DFT results

r²SCAN gives O on C's site with added H near the interface of nitrided SiO2 on the polar faces of 4H-SiC (6.8 Å from interface 1 into the 4H-SiC, Si-face (0001) 4H-SiC in contact with nitrided SiO2) (remark: one site in one model; a metastable level in HSE06; the passivant doesn't stay bonded at the defect; the same calculation in HSE06 missed its lab check) an E(+3/+2) − EV in terms of the 4H-SiC valence band edge of 1.11 eV.